InCl3 adsorbed on Ir(111), with a quarter layer of O in fcc hollows (2×2), coverage 0.98 per nm², intact; rev-vdW-DF2 (remark: not checked against measurements; partly dissociated, with a bond stretched by over 18%; counts from the monomer, though the vapour can be largely dimers); E_ads (negative for stable adsorption): -2.51 eV
(011̄2) InF₃, ligand transfer F* + Hhfac → hfac* + HF, which hands hfac to a top In atom (originally bonded to 6 F), 1.17 nm² supercell; transition-state theory on rev-vdW-DF2//r²SCAN+rVV10 (remark: r2SCAN+rVV10 missed its lab check on barriers; the products lie above the transition state); log10 of the rate coefficient in s⁻¹ for crossing the activation barrier from the adsorbed state, 150 °C: 6.9; log10 of the rate coefficient in s⁻¹ for crossing the activation barrier from the adsorbed state, 250 °C: 8.1; log10 of the rate coefficient in s⁻¹ for crossing the activation barrier from the adsorbed state, 350 °C: 8.9
h-BN-like ZnO with 33.3% Mg substitution on the cation sublattice, layers constrained to be planar, wz (0001) in-plane lattice, ε∥ = -1%, 1 SQS, Zn₃₂Mg₁₆O₄₈; r2SCAN meta-GGA (remark: not checked against measurements); energy difference from the wurtzite film, E − E_film(wurtzite): 261.8 meV per formula unit
MoO₂(CH₃)Br/Mo(110) adsorption system; r²SCAN+rVV10//rev-vdW-DF2 (remark: the same calculation in rev-vdW-DF2 missed its lab check); ΔEf (vs. Mo(s), HBr(g), CH₄(g), H₂O(g), H₂(g)): -4.22 eV
an N vacancy near the interface of SiO2 on Si3N4, 6.2 Å into the amorphous Si3N4 from interface 2, at a site bonded to 3 Si; HISS (remark: one site in one model; not converged with the cell's size; the same calculation in HSE06 missed its lab check); effective U for charge state -3: 1.17 eV
4H-SiC, complex formed by a N-for-C substitution and a Si vacancy, 4H polytype, charge -1, spin 1, on the hexagonal site of C and the quasi-cubic site of Si, about Cs symmetry, nucleus: Si with 4 C at 1.82 to 1.90 Å, 1.82 Å from the atom with the most spin, mean of 2 alike, the lower in isotropic coupling's size of 2 such; DD-PBE0 on HSE06 geometries (remark: the isotropic part lacks core polarization); ²⁹Si Fermi contact term: 12.5 MHz; anisotropic ²⁹Si hyperfine constant b (A∥ = a + 2b): 0.09 MHz
amorphous In-Ga-Zn oxide (In:Ga:Zn = 3:1:2), O atom (bonded to 3 In at 2.06 to 2.14 Å), defect-free, quenched sample 1; r2SCAN meta-GGA (remark: such values missed their lab check; a learned potential made the glass); ¹⁷O quadrupole coupling constant (C_Q): 4.89 MHz; electric field gradient asymmetry parameter: 0.18
Y2CdGe2 (P4/mbm), r2SCAN structure; HSE06 + Boltzmann transport with a constant mean free path (remark: the same calculation in r2SCAN missed its lab check); single-band carrier concentration at 295 K from the absolute value of the mean RH: 1.08 ×10²² cm⁻³; 295 K Hall mobility per nm of MFP: 1.85 cm²/Vs
Ga-Zn-O in the amorphous phase (Ga:Zn at. ratio 2:1), O atom (of those within 4 Å) whose 1s level changes most at an O vacancy holding one H (charge -1; with two electrons trapped on metals); HSE06 on r²SCAN geometries (remark: such values missed their lab check; a learned potential made the glass; some sites include a lasting rearrangement of the glass; most sites are probably less stable than at charge +1); mean absolute ¹⁷O NQCC (C_Q) of 6 oxygen sites: 5.57 MHz; minimum magnitude of the ¹⁷O quadrupolar coupling constant C_Q over 6 sites: 4.77 MHz; upper end of the range of ¹⁷O C_Q magnitudes across 6 sites: 6.29 MHz; SD (1σ) of abs(C_Q) for ¹⁷O over 6 sites: 0.66 MHz
gallium nitride GaN, Ru-for-Ga substitution; r2SCAN meta-GGA; net atomic charge of Ru from Bader analysis, defect charge state +3: 1.62 e; net atomic charge of Ru from Bader analysis, defect charge state +2: 1.47 e; net atomic charge of Ru from Bader analysis, defect charge state +1: 1.28 e
gas-phase reaction PbCl2 → PbCl + Cl; a collision-limit estimate on PBE0-D3(BJ) (remark: not checked against measurements; spin-orbit coupling is treated only roughly); log10 of the upper limit to the high-pressure-limit rate constant (s⁻¹) at 200 °C: -20.4; log10 of the upper limit to the high-pressure-limit rate constant (s⁻¹) at 300 °C: -14.1; log10 of the upper limit to the high-pressure-limit rate constant (s⁻¹) at 400 °C: -9.7
In-Zn-O in the amorphous phase (In:Zn at. ratio 5:1), In atom (bonded to 5 O; 3.26 Å from the defect) at interstitial H (charge +1; as a hydroxyl; nearest metals Zn at 2.6 Å, In at 2.7 Å, Zn at 2.8 Å, In at 2.9 Å and In at 3.2 Å); HSE06 on r²SCAN geometries (remark: such values missed their lab check, which had only other elements; a learned potential made the glass); ¹¹⁵In NQCC (C_Q): -272 MHz
cubic BAs (F4̄3m), Zr-for-B substitution, atoms exchanged with reservoirs of the pure elements; r²SCAN with HSE06 band edges (remark: not checked against measurements); defect formation energy at mid-gap: 3.67 eV; lowest-formation-energy charge state at midgap: 1 e
TaN (P-6m2), interstitial Co; RPBE on r²SCAN geometries (remark: not checked against measurements); heat of solution of Co from bulk cobalt: 6.33 eV
Ti(NH)Br₂/TiN(100) with mixed N/Ti termination; rev-vdW-DF2; adsorbate net charge from Bader charge analysis: -0.49 e; work function change upon adsorption at one adsorbate per 1.07 nm²: 0.66 eV; wavenumber of the stiffest harmonic adsorbate mode: 3417 cm^-1
splitting of surface-bound CuCl into adsorbed copper and chlorine atoms on Al-terminated CuAl₂(001) in the θ phase; rev-vdW-DF2 (remark: this method puts whole depositions too far uphill; the surface itself rearranges); surface reaction energy ΔE, each adsorbate in its own cell: 0.01 eV
wz-GaN:Zn,Zr with 8.33% Zn and 8.33% Zr as percentages of all cation sites, (0001) layer biaxially strained by 0%, one Ga₄₀Zn₄Zr₄N₄₈ quasirandom cell, no configurational averaging; DFT (PBEsol) (remark: not checked against measurements); k_t²: 3.5 %
gas-phase reaction Si(CH3)3(OC(CF3)(CHC(CF3)(O))) → Si(CH3)3(OH) + CF3CCC(CF3)O; r²SCAN+rVV10//PBE0-D3(BJ) (remark: not checked against measurements); enthalpy of reaction at 298 K: 203.7 kJ/mol
indium gallium zinc oxide InGaZnO₄ (P2/m), Ga vacancy, ordered-cation model, N↑ − N↓ equivalent to 1 μB at q = -2 and 0 μB at q = -3; HSE06 hybrid DFT (remark: one charge is never the lowest (negative U); the same atoms are lower as another defect; the carrier changes its orbital on the way; from an extrapolated curve; such barriers missed their lab check, and real ones can be far lower); classical activation energy for hole capture at charge -3, from the CC diagram: 0.18 eV
amorphous In-Ga-Zn oxide (In:Ga:Zn = 1:3:6), O atom (bonded to 3 Zn; 3.56 Å from the defect) at interstitial H (charge -1; as H on metal; nearest metals Zn at 1.7 Å, Zn at 1.7 Å, Zn at 2.9 Å, Ga at 3.0 Å and Zn at 3.3 Å); r2SCAN meta-GGA (remark: such values missed their lab check; a learned potential made the glass; usually not the lowest form at this charge; includes a lasting rearrangement of the glass; the sign means little, as η is near 1); ¹⁷O quadrupole coupling constant (C_Q): 4.21 MHz; electric field gradient asymmetry parameter: 0.94
N in place of one Ni atom 0.2 Å below the Al/Ni-terminated NiAl(110) surface, N relaxes off the site; rev-vdW-DF2; vertical position of N above the clean surface's outermost atoms: 0.01 angstrom; off-site relaxation distance of nitrogen: 1.36 angstrom; distance between N and the closest Ni atom: 1.90 angstrom; distance between N and the closest Al atom: 1.91 angstrom; Bader effective charge of N: -1.99 e; maximum host-atom displacement Δr_max: 0.36 angstrom
β-Si3N4(0001) with 6.0 OH and 6.0 NH per nm², aniline adsorbed, 1.50 nm² cell, gas at 10 Pa; transition-state theory on r²SCAN+rVV10 (remark: not checked against measurements; the slab has a lower form); log10 θeq of the intact molecule at 250 °C, neglecting reactions: -6.3
N on O's site in amorphous In2O3, Fermi level at the conduction band minimum, against ½N2 and ½O2; HSE06 hybrid DFT (remark: a learned potential made the glass; not checked against measurements, and a related check on crystals missed); standard deviation of the defect formation energy across sites (q = +1): 0.46 eV; standard deviation of the defect formation energy across sites (q = -1): 0.26 eV
substitutional P at the Ru site of the Σ5 (310)[001] symmetric tilt grain boundary in CsCl-type RuAl, one segregated atom for every 0.84 nm² of boundary; RPBE (remark: not checked against measurements); minimum segregation energy over all sites, relative to a substitutional site in bulk RuAl (negative if bound): -2.27 eV
S at the coincidence boundary between Cu (111) and 3C-SiC (1̄1̄1̄) terminated by C, one solute per 0.72 nm² of interface, lattice-matched at 13:9 surface cells with a 13.9° twist, mismatch strain of -1.4% and -1.4% taken up by SiC; r2SCAN meta-GGA (remark: this method missed its lab check; an idealized interface, with no sites tried inside the SiC; includes a transfer of charge that parted faces wouldn't have); solute-induced change in the work of separation per solute atom in the Rice-Wang model, solute on the SiC side after fracture (negative = embrittling): -0.51 eV; ΔW_sep/A, solute on the SiC fracture surface: -0.11 J/m²
SiCl/Rh(211) adsorption system; rev-vdW-DF2 (remark: this method missed its lab check); energy of formation from SiH₄(g), HCl(g) and H₂(g): -3.66 eV
the reaction Hf(NH)Cl4* → Hf(NH)Cl3* + Cl* on Hf/N-terminated HfN(100); harmonic transition-state theory on rev-vdW-DF2 (remark: this method missed its lab check on barriers; the program warned about an electronic state; the barrier may be too low, as DFT didn't follow the whole path); log10 of the rate constant of the forward reaction in s⁻¹ at 200 °C: 7.0; log10 of the rate constant of the forward reaction in s⁻¹ at 300 °C: 8.0; log10 of the rate constant of the forward reaction in s⁻¹ at 400 °C: 8.7; log₁₀(k_−1/s⁻¹), reverse step, per site with θ = 1 for each reacting adsorbate, T = 300 °C: 3.7
m-HfO₂, complex formed by a C-for-O substitution and a C-for-O substitution, charge -1, spin 1/2, on the O site with 4 Hf at a mean 2.20 Å and the O site with 3 Hf at a mean 2.08 Å, about C1 symmetry, nucleus: Hf with 5 O at 2.03 to 2.21 Å and 2 C at 2.14 to 2.17 Å, 2.14 Å from the atom with the most spin; PBEsol on HSE06 geometries (remark: hardly checked against measurements for such a metal; the orbital term is left out, and may be large; the isotropic part lacks core polarization); Hf-177 isotropic HFCC: -3.99 MHz; ¹⁷⁷Hf dipolar HFC A_dip (A∥ = A_iso + 2A_dip): 1.22 MHz
vacant O site with 2 of the surrounding O atoms replaced by 2 N near the SiO₂/InGaZnO₄ interface (both amorphous, model 2), in the amorphous InGaZnO₄, 3.2 Å away from interface 1; HSE06 hybrid DFT (remark: one site in one model; the defect moves or rebonds away from this site; this method missed its lab check); A_iso(14N) of the atom with the highest spin population, q = +3: 28.1 MHz
fully strained (unrelaxed in-plane) epitaxial Au layer on Mo(110), 2 monolayers; r²SCAN+rVV10; workfunction: 5.15 eV; shortest interfacial bond length to substrate Mo: 2.86 angstrom; Bader charge per atom in the first layer: -0.25 e; surface-layer spin moment per atom, magnitude, from Hirshfeld analysis: 0.00 μB; d-band center (εd) of the topmost layer relative to EF: -3.79 eV
reaction Ru(Me-amd)2* + O* → Ru(Me-amd)* + CH3NC(CH3)(O)NCH3* on Ru(0001), Me-amd: N,N'-dimethylacetamidinate; rev-vdW-DF2 (remark: the saddle is only one stage's, and another may be higher; the barrier may be too low, as DFT didn't follow the whole path; DFT didn't follow the whole path); breaking Ru-N bond distance at the TS: 2.64 angstrom; C···O distance in the TS geometry (bond making): 1.39 angstrom; rigid-slab imaginary frequency at the first-order saddle point, given as a positive number: 116 cm^-1; q_Bader(ads) at the TS: -0.64 e; E_ZPE(TS) − E_ZPE(IS): -0.02 eV
SiCl₂N(C(CH₃)(NCH(CH₃)₂))(CH(CH₃)₂)* → SiClN(C(CH₃)(NCH(CH₃)₂))(CH(CH₃)₂)* + Cl* on the Ni/Si-terminated NiSi(111) surface; harmonic transition-state theory on optB88-vdW//rev-vdW-DF2 (remark: the same calculation in rev-vdW-DF2 missed its lab check on barriers; the barrier may be too low, as DFT didn't follow the whole path); log10 of the rate constant of the forward reaction in s⁻¹ at 200 °C: 9.0; log10 of the rate constant of the forward reaction in s⁻¹ at 300 °C: 9.6; log10 of the rate constant of the forward reaction in s⁻¹ at 400 °C: 10.0